Simulation summary

Calculations on La2NBi (space group P4/nmm) with optPBE-vdW yield an atomic volume of 28.1 Å³ per atom.

With r2SCAN, we obtain for GeIrF6 (space group R-3) (remark: doubtful) a theoretical bandgap of 0.00 eV.

Calculations on Mn4Co3Fe (space group P4/mmm) with PBEsol yield an elastic stiffness constant C44 of 155.1 GPa, a polycrystalline Poisson's ratio ν (Hill average) of 0.293, a longitudinal sound velocity v_l (polycrystalline) of 6.626 km/s, a transverse acoustic velocity v_T in polycrystalline form of 3.586 km/s and a θ_D^el of 536.0 K.

With PET-OMat-S (machine-learned potential), we obtain for LaPt (space group P63/mmc) an elastic stiffness constant C44 of 29.01 GPa, a polycrystalline Poisson's ratio ν (Hill average) of 0.355, a longitudinal sound velocity v_l (polycrystalline) of 3.358 km/s, a transverse acoustic velocity v_T in polycrystalline form of 1.591 km/s and a θ_D^el of 177.6 K.

With PBEsol, we obtain for Cs2PbCl5Br (space group I4mm) a polycrystalline shear modulus in the Voigt-Reuss-Hill approximation of 6.08 GPa, an aggregate Young's modulus Y (VRH) of 15.48 GPa, an elastic stiffness constant C11 of 20.07 GPa, an elastic stiffness constant C12 of 5.49 GPa and an elastic stiffness constant C13 of 8.66 GPa.

With r2SCAN, we obtain for ZnCu2Al2S6 (space group P1) a theoretical bandgap of 0.00 eV.

Calculations on TaRu4Au (space group F-43m) with PBEsol yield an incompressibility of 274 GPa.

With MACE-MPA-0 (machine-learned potential), we obtain for CrV2NbN4 (space group R3m) an incompressibility of 245 GPa.

With WC, we obtain for Ti6HfAl (space group P-6m2) a DOS within ~0.2 eV of E_F of 0.930 states/eV per atom.

Calculations on Mg2Hf2Sc (space group I4/mmm) (using the Mg2Hf2Ti cell parameters) with r2SCAN yield a theoretical bandgap of 0.00 eV.

Calculations on lithium hexafluoroantimonate (space group Fm-3m) with SevenNet-l3i5 (machine-learned potential) yield a polycrystalline shear modulus in the Voigt-Reuss-Hill approximation of 14.73 GPa, an aggregate Young's modulus Y (VRH) of 37.93 GPa, an elastic stiffness constant C11 of 50.32 GPa, an elastic stiffness constant C12 of 19.51 GPa, an elastic stiffness constant C44 of 14.29 GPa and a polycrystalline Poisson's ratio ν (Hill average) of 0.288.

With r2SCAN, we obtain for Fe7Cr6 (space group R-3m) (+2% (0001) biaxial strain) a DOS within ~0.4 eV of E_F of 1.015 states/eV per atom, a spin polarization P close to the Fermi level of 21.90 %, a maximum spin magnetic moment on a single atom of 3.452 μ_B, a strain energy E_s of 5.373 meV per atom and a mean in-plane stress σ_∥ (positive = tensile) of 3.663 GPa.

Calculations on HgZn2Cd2STe4 (space group P1) with PBEsol yield an atomic volume of 29.4 Å³ per atom.

With HSE12s, we obtain for Pt5Cu3 (space group Cmmm) an incompressibility of 208 GPa.

Calculations on CoAu2CuIn2 (space group P3m1) with r2SCAN (remark: doubtful: it includes the strain energy of another functional's geometry) yield an E_f of 0.08 eV per atom.

Calculations on Ir7Ga (space group Fm-3m) with SevenNet-0 (machine-learned potential) yield an atomic volume of 14.6 Å³ per atom.